Computed values

Calculations on triclinic BaCu₄N₂ (P1, No. 1) with r2SCAN yield a net magnetic moment μ of 0.02 Bohr magnetons per atom.

With r2SCAN, we obtain for Li2AgSiO4 (C2/c) a net magnetic moment μ of 0.00 Bohr magnetons per atom.